{"compound": "KYLuF7", "space_group": "Amm2", "method": "r2SCAN meta-GGA", "remark": "without LO-TO splitting", "highest-frequency Γ mode without LO–TO splitting [cm-1]": 527}